DFT results

Cu2HgGeS3Te (space group Cm) was studied in r2SCAN-L, where its E_f equals -0.27 eV/atom.
Within optB88-vdW, In5AlN6 (space group P3m1) (remark: doubtful: it includes the strain energy of another functional's geometry) is found to have an E_f of -0.35 eV/atom.